DFT results

According to MACE-MPA-0 (machine-learned potential), the (010) surface of Fe3B (space group Pnma) (13.0 Å film) has a surface energy of 3.1 J/m². According to TASK, the (11-20) surface of CaHg₂ (space group P6/mmm) (12.2 Å thick layer) has a work function of 3.4 eV.